Simulation summary

monoclinic Br6 K3 Tl1 (space group P2$_1$/c, No. 14) | r2SCAN+rVV10 | electron density of states mass: 1.3 m_e | effective density of conduction states at 300 K: 3.8e+19 per cm³ | distance to the next conduction band: 0.03 eV | hole mass: 12 m_e | hole density of states mass: 11 m_e | effective density of valence states at 300 K: 9.7e+20 per cm³